{"formula": "TcMnO4F", "sg": "#12", "xc": "r2SCAN+U", "mean electron effective mass [electron masses]": 13.00}
{"formula": "RbAuSeS2", "sg": "C2/c", "xc": "r2SCAN+rVV10", "mean electron effective mass [electron masses]": 0.62}
{"formula": "NpRb2Cl6", "sg": "#225", "xc": "r2SCAN+rVV10", "mean electron effective mass [electron masses]": 6.30}
{"formula": "MoNaP2O7", "sg": "#14", "xc": "r2SCAN+U", "mean electron effective mass [electron masses]": 2.60}
{"formula": "GaCuFrF6", "sg": "#74", "xc": "DFT (r2SCAN)", "mean electron effective mass [electron masses]": 12.00}
{"formula": "PuHIBr", "sg": "#160", "xc": "r2SCAN+rVV10", "mean electron effective mass [electron masses]": 15.00}
{"formula": "Na5GeAs3", "sg": "#14", "xc": "DFT (r2SCAN)", "mean electron effective mass [electron masses]": 0.87}
{"formula": "FeSr3NaO6", "sg": "#167", "xc": "r2SCAN+U", "mean electron effective mass [electron masses]": 5.70}
{"formula": "SnMnAg2S4", "sg": "#82", "xc": "DFT (r2SCAN)", "mean electron effective mass [electron masses]": 0.25}
{"formula": "RbNa2UCl6", "sg": "R3", "xc": "r2SCAN+U", "mean electron effective mass [electron masses]": 13.00}
{"formula": "VCrSe3", "sg": "#11", "xc": "DFT (r2SCAN)", "mean electron effective mass [electron masses]": 1.80}
{"formula": "TiRb2IBr5", "sg": "#107", "xc": "r2SCAN+rVV10", "mean electron effective mass [electron masses]": 2.70}
{"formula": "NiMgAg2F6", "sg": "#225", "xc": "r2SCAN+U", "mean electron effective mass [electron masses]": 0.48}
{"formula": "Ca3Ga2N4", "sg": "C2/c", "xc": "DFT (r2SCAN)", "mean electron effective mass [electron masses]": 0.29}
{"formula": "MoCrRb2N4", "sg": "#146", "xc": "DFT (r2SCAN)", "mean electron effective mass [electron masses]": 0.66}
{"formula": "orthorhombic BaBr2", "sg": "Pnma", "xc": "r2SCAN+rVV10", "mean electron effective mass [electron masses]": 0.66}